Calculations on InMoW₂Se₃ (P2₁/m) with r2SCAN yield a formation energy per atom of -0.37 eV/atom.
Calculations on C₁₂H₁₄Cl₂N₂O₈ (P-1) (at 1.5 GPa) with HSE06+D3 yield a longest H–neighbour distance in the first coordination sphere of 1.086 Å and a volumetric strain of -7.590 %.